Calculated properties

According to DFT-r2SCAN, NaBeN in P4/nmm (temperature: 300, carriers: electrons, doping: 19) has an intrinsic electron–polar-phonon scattering rate at 300 K of 26.4 per ps and an ε_∞ (AMSET input) of 4.1.